According to r²SCAN+rVV10, barium iridium trioxide (BaIrO3) [Pm-3m] has an Ir spin moment of 0.25 Bohr magnetons.